Calculated properties

When baddeleyite-type titanium dioxide is calculated with r2SCAN shifted to the HSE06 gap, the refractive index n_c at 589 nm is 2.47, the refractive index at 589 nm normal to the bc plane is 2.59 and the refractive index along the b axis at 589 nm is 2.61. Experimentally, TiO2 (rutile, P42/mnm) has a refractive index of 2.8 (at 780 nm, along c) and a refractive index of 2.616 (in the basal plane, visible light). We ran r2SCAN+U shifted to the HSE06 gap on KCo2ScF8 (space group C2/m) and found that its index of refraction at 10° to the a-axis for a wavelength of 589 nm is 1.47, its refractive index along the b axis at 589 nm is 1.48 and its refractive index at 589 nm nearly normal to the ab plane is 1.49.